Computed values

formula  space group  system  method  remark  result
fluorite-type barium fluoride  -  Ca substitutional on Ba (Ca_Ba), 1 out of 8  DFT (PBEsol)  -  substitution energy E_sub 0.40 eV
Co₄Cu  R3̄m, #166  -  DFT (PBEsol)  -  lowest Γ-point phonon frequency excluding acoustic modes (imaginary reported as negative) 86.29 cm⁻¹
Te₂V₃  I4/mmm, #139  Se substitutional on Te (Se_Te), 1 out of 10  MACE-MPA-0 (machine-learned potential)  doubtful: it includes the strain energy of another functional's geometry  substitution energy E_sub -0.66 eV
BaSrAg2Zn2  P-3m1  -  MS1  doubtful: it includes the strain energy of another functional's geometry  E_f -0.27 eV/atom
C₃GaV₄  P6₃/mmc, #194  -  DFT (PBEsol)  -  DOS within ~0.4 eV of EF 0.405 states/eV per atom; G_VRH 176.9 GPa; aggregate Young's modulus Y (VRH) 426.2 GPa; C11 487.2 GPa; C12 121.4 GPa; C13 134.9 GPa
Br₆MgMn  P1̄, #2  -  DFT (r2SCAN)  doubtful  electron effective mass 1.13 m_0
PtAu8Ag6  R-3  neutral Pt-on-Au antisite (next to 5 Ag, 7 Au and 1 Pt), 30-atom cell, from the pure elements  vdW-DF2  doubtful: it includes the strain energy of another functional's geometry  formation enthalpy -0.14 eV
ordered In₀.₇₅Ga₀.₂₅As  Amm2, #38  Al substitutional on Ga (Al_Ga), 1 out of 4  PET-OMat-S (machine-learned potential)  -  substitution energy E_sub -0.30 eV
(100) K₂NaNbSe₄ surface  I4̄2m, #121  d_slab = 4.0 Å  HISS  -  EA 3.36 eV
InMnTa₂  P4/mmm, #123  -  DFT (PBEsol)  -  mean atomic volume 16.6 A^3/atom
beta-MoGe2  I4/mmm  -  rev-vdW-DF2  -  DOS within ~0.4 eV of EF 0.246 states/eV per atom
Fr2MoOCl5  I4mm  (100) surface, 14.5 Å film  r2SCAN+D3(BJ)-ATM  -  highest spin moment of any atom 0.468 μB
(010) BaBiGePt₂ surface  P2₁/m, #11  d_slab = 9.3 Å  hybrid DFT (HSE06)  doubtful: it includes the strain energy of another functional's geometry  γ_surf 0.66 J/m²
InPt₂Pu₂  P4/mbm, #127  -  hybrid DFT (HSE06)  not the ground state  theoretical bandgap 0.00 eV
Al₂Mg₆Sr  P4/mmm, #123  -  DFT (PBEsol)  -  E_f -0.07 eV/atom
L12 Pt₃Sn  -  Si substitutional on Sn (Si_Sn), 1 out of 8  hybrid DFT (HSE06)  -  DOS within ~0.4 eV of EF 0.249 states/eV per atom